Calculated properties

| compound | space group | system | theory | remark | result |
|---|---|---|---|---|---|
| tetragonal intermetallic YIn$_2$Sn | P4/mmm | (111) surface | DFT (r2SCAN) | on (111), next to In, Sn and Y | DFT-r2SCAN reaction barrier for H$_2$ dissociation starting from the free molecule and clean surface 0.73 eV; r2SCAN E$_{act}$ for H$_2$_ads dissociation 0.96 eV; H$_2$ dissociation TS energy (r2SCAN) 0.73 eV; DFT-r2SCAN energy of side-by-side H$_2$ dissociation products 0.58 eV |
| rhombohedral ordered Ga$_{0.5}$Al$_{0.5}$Sb | R3m | (11-20) surface | DFT (r2SCAN) | on (11−20), next to Al and Sb | DFT-r2SCAN reaction barrier for H$_2$ dissociation starting from the free molecule and clean surface 0.926 eV; DFT-r2SCAN energy of side-by-side H$_2$ dissociation products -0.08 eV; H$_2$ dissociation TS energy (r2SCAN) 0.93 eV |
| hexagonal lutetium indium nitride Lu$_4$InN$_3$ | P6$_3$/mmc | (0001) surface | DFT (r2SCAN) | on the Lu side of (0001), nearest to Lu | DFT-r2SCAN reaction barrier for H$_2$ dissociation starting from the free molecule and clean surface 0.197 eV; H$_2$ dissociation TS energy (r2SCAN) 0.20 eV |
| orthorhombic ordered Mg$_{0.25}$Zn$_{0.75}$O | Pmc2$_1$ | (010) surface | DFT (r2SCAN) | on (010), nearest to O and Zn | DFT-r2SCAN reaction barrier for H$_2$ dissociation starting from the free molecule and clean surface 0.044 eV; r2SCAN E$_{act}$ for H$_2$_ads dissociation 0.19 eV; H$_2$ dissociation TS energy (r2SCAN) 0.04 eV |